DFT results

[LAK on r2SCAN geometries] low-density amorphous InGaZnO4 (5.53 g/cm³), O atom (bonded to 2 In and 1 Zn at 1.94 to 2.07 Å), defect-free, melt-quenched sample 5 (remark: such values missed their lab check; a learned potential made the glass): ¹⁷O quadrupole coupling constant (C_Q) = 4.33 MHz